According to rev-vdW-DF2, an ordered monolayer of the sulfonic acid C10H5F17O3S (R-SO3H → RSO3* + H*, R = 1H,1H,2H,2H-perfluorodecyl, H* on a surface anion) on uncoated GaN(10-10) substrate (surface density 2.43 molecules per nm², 2 in each cell) (remark: this kind of calculation missed its lab check) has a coating thickness t (highest atom of the surface before coating to highest atom of the monolayer, H ignored) of 11.3 Å.
At the rev-vdW-DF2 level, an ordered monolayer of the carboxylic acid C12H24O3 (R-COOH → RCOO* + ½ H2, R = 11-hydroxyundecyl) on Ir(111) (clean surface) (surface density 5.24 molecules per nm², 1 in each cell) (remark: this kind of calculation missed its lab check) shows a coating thickness t (highest atom of the surface before coating to highest atom of the monolayer, H ignored) of 15.9 Å.